Computed values

[r²SCAN's bands fitted to HSE06's (with spin-orbit coupling)] AgCuHgSnTe4 (I-4, #82): HSE06+SOC band gap of the bands used (negative for band overlap) = 0.10 eV